Q: What does r²SCAN ΔSCF on r²SCAN+rVV10 geometries give for a surface Ir atom (bonded to O and 9 Ir, and to Co of the adsorbate; 1.1 Å below the adsorbate-free surface's top heavy atom) beside reacted CoCp(CO)2 (split into C6H5CoO (on Ir) and CO (on Ir)) on O-covered Ir(111) (0.25 ML, fcc sites, 2×2) (coverage 0.98 per nm²) (remark: its lab check passed, but had no case like this; other products may be lower)?
A: The Ir 4f7/2 core-level binding energy relative to E_F (calibrated against one experimental peak) is 60.85 eV, the Ir 4f7/2 relative binding energy (substrate line set to zero) is 0.04 eV, the initial-state term of ΔE_B(Ir 4f7/2) relative to the substrate line is -0.03 eV and the screening component of the substrate-referenced iridium 4f7/2 binding-energy shift is 0.07 eV.

Q: What does r²SCAN ΔSCF give for a Zn atom (neighbours O at 1.84, 1.93, 1.97 and 2.12 Å; nearest metal In at 2.85 Å; 3.42 Å from the defect) at interstitial H (charge +1; as a hydroxyl; nearest metals In at 2.5 Å, In at 2.7 Å, In at 2.8 Å, Zn at 2.8 Å and In at 2.9 Å) in amorphous InGaZnO_x (In/Ga/Zn molar ratio 2/1/2) (remark: not checked against measurements; a learned potential made the glass; includes a lasting rearrangement of the glass; without the cell's charged background, about 0.2 eV higher per unit of positive charge)?
A: The Zn 2p chemical shift in binding energy, referenced to the average of all Zn sites in the defect-free film is -0.41 eV.